[LAK on r²SCAN geometries] InGaZnO4 with an amorphous structure, Ga atom (neighbours O at 1.83, 1.86, 1.86 and 1.87 Å; nearest metal Zn at 2.81 Å; 2.53 Å from the defect) at interstitial H (charge 0; as H on metal; nearest metals Zn at 2.0 Å, Ga at 2.3 Å, Ga at 2.5 Å, Zn at 2.6 Å and Zn at 2.7 Å) (remark: a learned potential made the glass; the structure isn't a minimum in HSE06; this form is never the stable one in HSE06): net s spin on the atom (in its PAW sphere) = -0.002 electrons, net p spin on the atom (in its PAW sphere) = -0.003 electrons, net d spin on the atom (in its PAW sphere) = 0.001 electrons